First-principles data

Sr$_3$AsBi (Pmmn), (100)-oriented surface, 9.6 Å film; HSE06 hybrid DFT; calculated minimum direct energy gap: 0.832 eV
NbNi2Sn (Fm-3m), (110) surface, 13.0 Å film; DFT-LDA (remark: doubtful: it includes the strain energy of another functional's geometry); surface energy γ: 1.6 J/m²
lanthanum iron gallium germanide La$_3$FeGa$_3$Ge$_2$ (P$\bar{6}$2m); r2SCAN+rVV10; mean density of states in a window of roughly ±0.2 eV centred on E$_F$: 0.445 states/eV per atom
alpha-Ge$_3$N$_4$; DFT-LDA (remark: doubtful: it includes the strain energy of another functional's geometry); E$_{form}$: -0.3 eV/atom [experiment: Ge3N4 (phase not stated): formation enthalpy -15.7 kcal/mol (298 K)]
ordered PtSe$_{0.75}$S$_{0.25}$ (P$\bar{1}$); HSE06 hybrid DFT; cell volume per atom: 19 Å³/atom
yttrium scandium nitride YSc$_2$N (R$\bar{3}$m), (11$\bar{2}$0)-oriented surface, 6.5 Å film; HSE06 hybrid DFT (remark: doubtful: it includes the strain energy of another functional's geometry); surface energy γ: 1.2 J/m²
Ruddlesden-Popper ZrBa$_2$O$_4$ (I4/mmm), Ga at the Zr position, 1 in 5; r2SCAN meta-GGA; unit cell dimension a: 4.163 Å; c lattice constant: 13.42 Å; average distance from the dopant site to its 6 nearest neighbors: 2.036 Å; ΔV$_{atom}$/V$_{atom}$: -1.955 %
CdHg4S2Se3 (Imm2), neutral Hg interstitial, 30-atom cell, from the pure elements; DFT (PBEsol); defect formation enthalpy ΔH$_f$: 1.6 eV
intermetallic Au$_2$CuSn$_4$ (C2/m), (110)-oriented surface, 3.9 Å film; r2SCAN meta-GGA; nearest-neighbor distance averaged over all atoms: 2.606 Å; height difference between the highest and lowest nuclei in the film: 2.885 Å; shortest nearest-neighbor distance: 2.501 Å
intermetallic NiAuIn$_2$ (P$\bar{3}$m1); r2SCAN meta-GGA; calculated E$_g$: 0.0 eV
Zr$_2$SeTe$_2$S (Cm); r2SCAN+D3(BJ); E$_{form}$: -1.4 eV/atom
orthorhombic InYO$_3$, (001)-oriented surface, 8.2 Å film; r2SCAN+D3(BJ); valence band maximum below the vacuum level: 6.1 eV
uranium tungsten boride UWB$_4$ (Cmmm), neutral U monovacancy, 24-atom cell, from the pure elements; r2SCAN meta-GGA (remark: doubtful: it includes the strain energy of another functional's geometry); defect formation enthalpy ΔH$_f$: 4.3 eV
tantalum tungsten oxide Ta$_2$W$_2$O$_{11}$ (R$\bar{3}$m), Zr at the Ta position, 1 in 4; rVV10; calculated largest energy gap near the Fermi level: 2.665 eV; calculated ε(lowest unoccupied) − ε(highest occupied): 0.000 eV
potassium rhodium selenide KRhSe$_2$ (P$\bar{3}$m1); DFT (PBEsol); E$_{form}$: -0.7 eV/atom
intermetallic NbCoCu (Amm2), Mn at the Co position (6-fold site), 1 in 12; BEEF-vdW; mean density of states in a window of roughly ±0.4 eV centred on E$_F$: 1.263 states/eV per atom; spin polarization P close to the Fermi level: -4.53 %; total spin moment per cell: 13.74 μ_B; maximum local spin moment: 2.623 μ_B
scandium manganese sulfide Sc$_2$MnS$_4$ (C2/m), Au at the Mn position, 1 in 4; mBEEF; total spin moment per cell: 4.008 μ_B; maximum local spin moment: 4.439 μ_B
calcium scandium cobalt oxide Ca$_3$ScCoO$_6$ (R$\bar{3}$c), Ni at the Co position, 1 in 4; PBEsol+U (remark: doubtful: the run may have ended in a false, metastable or unconverged electronic or spin state); total spin moment per cell: 13 μ_B; maximum local spin moment: 2.953 μ_B
Zn$_3$Cd$_2$S$_3$Se$_2$ (R3m), (11$\bar{2}$0)-oriented surface, 6.0 Å film; r2SCAN meta-GGA; valence band maximum below the vacuum level: 6.1 eV
intermetallic V$_9$Ir (C2/m); MACE-MPA-0 (machine-learned potential) (remark: without LO-TO splitting); highest optical phonon frequency at Γ: 259 1/cm
intermetallic SrPdNiAl$_5$ (Imm2); HSE06 hybrid DFT; mean density of states in a window of roughly ±0.2 eV centred on E$_F$: 0.261 states/eV per atom
V3CrMn (Cmcm); DFT (PBEsol); θ$_D$ from the mean sound velocity: 516.5 K
palladium indium antimonide Pd$_2$InSb (P2$_1$/c), (100)-oriented surface, 7.9 Å film; DFT-LDA (remark: doubtful); mean density of states in a window of roughly ±0.2 eV centred on E$_F$: 0.449 states/eV per atom
Mn2FePtNi4Pd4 (P1); DFT (PBEsol); cell volume per atom: 13 Å³/atom
Ti$_8$C$_2$N$_3$ (C2/m); vdW-DF2; mean density of states in a window of roughly ±0.4 eV centred on E$_F$: 0.562 states/eV per atom
intermetallic Hf$_2$Ti$_4$In$_3$ (C2/m), neutral Hf-on-In antisite (next to 4 Hf, 2 In and 6 Ti), 27-atom cell, from the pure elements; r2SCAN+rVV10 (remark: doubtful: it includes the strain energy of another functional's geometry); defect formation enthalpy ΔH$_f$: 1.0 eV
palladium platinum antimonide PdPtSb$_2$ (P$\bar{3}$m1), Si at the Sb position, 1 in 18; r2SCAN meta-GGA; unit cell dimension a: 4.094 Å; c lattice constant: 5.657 Å; average distance from the dopant site to its 6 nearest neighbors: 2.458 Å; ΔV$_{atom}$/V$_{atom}$: -1.214 %
intermetallic Mg$_2$NbIr (F$\bar{4}$3m), neutral Ir monovacancy, 64-atom cell, from the pure elements; r2SCAN meta-GGA; defect formation enthalpy ΔH$_f$: 5.7 eV
CaRhBi (Pnma), (010) surface, 9.3 Å film; PET-OMat-S (machine-learned potential); surface energy γ: 0.6 J/m²
ZrSHCl (R3m), neutral Cl interstitial, 28-atom cell; HSE06+D3(BJ) (remark: doubtful); total spin moment per cell: 0.250 μ_B; maximum local spin moment: 0.038 μ_B
1T-SnS$_2$, two-dimensional (2D) nanosheet, 5 layers; rev-vdW-DF2; cleavage energy: 0.3 J/m²
intermetallic V$_2$Ni$_{13}$ (P$\bar{1}$); MEAM (force field); lowest ω$_{opt}$(Γ) (< 0 if imaginary): 127.3 1/cm